Computed values

crystal, symmetry, method, remark, result
CaAl₂Cu₄, I4/mmm, PBEsol, without LO-TO splitting, highest zone-center phonon 455 cm-1
MgPb₃S₄, P3m1, LDA, -, mean electronic relative permittivity 7.484; long-wavelength refractive index (mean over directions) 2.736